First-principles data

Calculations on Mg2AlO2(BO3) [Pbam] with DFT-r2SCAN yield an elastic constant C11 of 401 GPa, an elastic constant C12 of 112 GPa, an elastic constant C13 of 66.4 GPa, an elastic constant C22 of 377 GPa, an elastic constant C23 of 82.3 GPa and an elastic constant C33 of 345 GPa.
Calculations on DyMn12 [I-4m2] with DFT-r2SCAN yield an elastic constant C11 of 176 GPa, an elastic constant C12 of -1.7 GPa, an elastic constant C13 of 31.0 GPa, an elastic constant C33 of 133 GPa, an elastic constant C44 of 66.1 GPa and an elastic constant C66 of 42.7 GPa.
Calculations on SrZnSn [P63/mmc] with DFT-r2SCAN yield an elastic constant C11 of 115 GPa, an elastic constant C12 of 23.3 GPa, an elastic constant C13 of 20.4 GPa, an elastic constant C33 of 55.3 GPa and an elastic constant C44 of 29.3 GPa.
Calculations on LaAgPF [P4/nmm] with DFT-r2SCAN yield an elastic constant C11 of 186 GPa, an elastic constant C12 of 61.3 GPa, an elastic constant C13 of 70.5 GPa, an elastic constant C33 of 129 GPa, an elastic constant C44 of 54.4 GPa and an elastic constant C66 of 52.5 GPa.
With DFT-r2SCAN, we obtain for Au7Ge [Fm-3m] an elastic constant C11 of 154 GPa, an elastic constant C12 of 131 GPa and an elastic constant C44 of 20.2 GPa.
With DFT-r2SCAN, we obtain for MgZn12Ga6 [R-3] (remark: elastically unstable) an elastic constant C15 of 17.7 GPa.
Calculations on CaMnP4O12 [C2/c] with r²SCAN+U yield an elastic constant C44 of 52.8 GPa, an elastic constant C55 of 28.2 GPa, an elastic constant C66 of 25.4 GPa, an elastic constant C15 of 9.3 GPa, an elastic constant C25 of -7.4 GPa and an elastic constant C35 of -6.9 GPa.
With DFT-r2SCAN, we obtain for Th3B2C3 [P2/m] an elastic constant C46 of -0.2 GPa.
Calculations on Mg8In3 [C2/m] with DFT-r2SCAN yield an elastic constant C11 of 70.7 GPa, an elastic constant C12 of 30.1 GPa, an elastic constant C13 of 30.8 GPa, an elastic constant C22 of 78.1 GPa, an elastic constant C23 of 28.6 GPa and an elastic constant C33 of 73.1 GPa.
With r²SCAN+rVV10, we obtain for ZnAu2(CN)8·8H2O [P-1] an elastic constant C44 of 11.9 GPa, an elastic constant C55 of 8.5 GPa, an elastic constant C66 of 5.9 GPa, an elastic constant C14 of 1.4 GPa, an elastic constant C15 of 3.2 GPa and an elastic constant C16 of -0.1 GPa.
Calculations on MoAlP [I4mm] with DFT-r2SCAN yield an elastic constant C11 of 403 GPa, an elastic constant C12 of 88.6 GPa, an elastic constant C13 of 92.3 GPa, an elastic constant C33 of 270 GPa, an elastic constant C44 of 159 GPa and an elastic constant C66 of 177 GPa.
Calculations on Zr3Te4S2 [P3m1] with r²SCAN+rVV10 yield an elastic constant C11 of 92.0 GPa, an elastic constant C12 of 20.2 GPa, an elastic constant C13 of 10.3 GPa, an elastic constant C33 of 36.2 GPa, an elastic constant C44 of 11.9 GPa and an elastic constant C14 of 3.8 GPa.
With r²SCAN+U, we obtain for MgCo4O8 [C2/m] an elastic constant C11 of 332 GPa, an elastic constant C12 of 94.4 GPa, an elastic constant C13 of 41.3 GPa, an elastic constant C22 of 343 GPa, an elastic constant C23 of 44.9 GPa and an elastic constant C33 of 128 GPa.
Calculations on Fe2CoAl2B2 [Cmmm] with DFT-r2SCAN yield an elastic constant C11 of 372 GPa, an elastic constant C12 of 117 GPa, an elastic constant C13 of 126 GPa, an elastic constant C22 of 330 GPa, an elastic constant C23 of 117 GPa and an elastic constant C33 of 348 GPa.
Calculations on orthorhombic sodium borohydride with DFT-r2SCAN yield an elastic constant C44 of 13.6 GPa, an elastic constant C55 of 13.5 GPa and an elastic constant C66 of 12.6 GPa.
With DFT-r2SCAN, we obtain for ScGeO [P4/nmm] an elastic constant C11 of 212 GPa, an elastic constant C12 of 100 GPa, an elastic constant C13 of 41.3 GPa, an elastic constant C33 of 193 GPa, an elastic constant C44 of 23.4 GPa and an elastic constant C66 of 117 GPa.